First-principles data

Crystal; Space group; System; Functional; Remark; Result
HfZr₂Ti₂N₅ (110) surface; I4/mmm, No. 139; 4.5 Å film; PBE; -; workfunction 2.58 eV
Sc3InAlN5; Imm2; (010) surface, 9.0 Å film; PBEsol; -; conduction band minimum below the vacuum level 3.16 eV
In₄AlAs₅ (11-20) surface; R3m, No. 160; 6.5 Å film; PBE; -; "⟨d_NN⟩ 2.607 Å; film thickness t from the outermost nuclear positions 4.914 Å; shortest interatomic distance 2.447 Å"
Ni₃Al₄; R-3m, No. 166; -; PW91; -; E_form -0.23 eV per atom
In₂GaAlSb₄; Cm, No. 8; -; PBE; -; "unit-cell parameter a 7.869 Å; lattice parameter b 4.548 Å; c-axis length 15.10 Å; crystallographic density D_x 5.077 g/cc; ⟨d_NN⟩ 2.740 Å; average bond length from Sb to its 4 closest atoms 2.786 Å"
MnCo₄Ni₃; P-4m2, No. 115; -; PBE; -; "unit-cell parameter a 3.550 Å; c-axis length 7.053 Å"
GeHf₂N₄; P2₁/m, No. 11; -; PBEsol; doubtful; harmonic average of the effective mass of holes over crystal directions 1.284 mₑ
δ-Al₃Ni₂; P-3m1, No. 164; Ga_Al center (6-fold site), 1 in 18; PBEsol; -; DOS within ~0.4 eV of E_F 0.291 states/eV per atom
CuBi; P63/mmc; (11-20) surface, 4.3 Å film; PBE+D3; -; surface energy per unit area 0.80 J/m2
TaWS₃Se; P3m1, No. 156; V_Se× center, 24-atom cell, from the pure elements; SevenNet-l3i5 (machine-learned potential); doubtful: it includes the strain energy of another functional's geometry; energy of formation 2.22 eV
GeSi₂; P1, No. 1; Sn_Ge center (site 4 of 4), 1 in 12; vdW-DF; -; "calculated largest energy gap near the Fermi level 0.710 eV; calculated energy gap between occupied and unoccupied states 0.710 eV"
InGaAl₂Sb₄; Cm, No. 8; -; PBE; -; "unit-cell parameter a 16.60 Å; lattice parameter b 4.455 Å; c-axis length 7.720 Å; crystallographic density D_x 4.767 g/cc; ⟨d_NN⟩ 2.712 Å; cell angle beta (conventional cell) 117.7 degrees"